Computed values

ScAl [Pm-3m] by PBEsol on rescaled r2SCAN geometries (remark: not checked against measurements) → bulk ballistic conductance per unit area along [111] at room temperature 0.375 ×10¹⁵ S/m²